We ran r²SCAN+rVV10 on InSbS4 (I-4) and found that its volume is 27 Å³/atom. We ran r2SCAN meta-GGA on sulvanite-type Cu3VSe4 and found that its volume is 22 Å³/atom. We ran HSE06 hybrid DFT on AgZn2InTe4 (I-42m) and found that its volume is 32 Å³/atom. When Ca2Cu3 (Cmcm) is calculated with r2SCAN meta-GGA, the volume is 21 Å³/atom.